Computed values

Q: What does DFT (r2SCAN) give for a P substitutional on Te next to the H interstitial in cadmium(II) telluride?
A: The binding energy of the complex (energy released on pairing) for P_Te[-1] + H_i[+1] -> (P_Te-H_i)[0] is 1.26 eV.

Task: estimate the r2SCAN with HSE06 band edges result for a Sn substitutional on Bi in trigonal Bi2 Mg4 O9 (#165) (remark: further charges may be stable).
Answer: FWHM at room temperature of the luminescence from electron capture by a centre of charge 0 0.54 eV

Task: estimate the r2SCAN+rVV10 result for monoclinic Ba3 Pt2 Sr1 (#12).
Answer: calculated monolayer band gap 0.00 eV

Task: estimate the hybrid DFT (HSE06) result for orthorhombic Mo1 O8 P2 (#18).
Answer: calculated monolayer band gap 5.25 eV

Task: estimate the DFT (r2SCAN) result for the (001) tetragonal Cu1 F4 Sr1 surface (#140) (outermost layer a half layer of Cu, subsurface 2 F, from the bulk band edges).
Answer: electron affinity 5.35 eV

Q: What does r2SCAN+rVV10 give for CrMoTe4 (P1)?
A: The size of the spin moment per chromium atom with spin-orbit interaction included is 2.88 μ_B and the total spin mag. moment incl. SO coupling is 0.10 μB per formula unit.

Q: What does r2SCAN+rVV10 with HSE06 band edges give for a Cl substitutional on S in orthorhombic Ba3 S2 Se5 Th1 (#44)?
A: The FWHM at room temperature of the luminescence from electron capture by a centre of charge 0 is 0.44 eV.

Q: What does r2SCAN with HSE06 band edges give for a N substitutional on O in hexagonal Be3 O4 Sr1 (#190) (6g (0.33, 0, 0))?
A: The FWHM at room temperature of the luminescence from electron capture by a centre of charge 0 is 0.80 eV.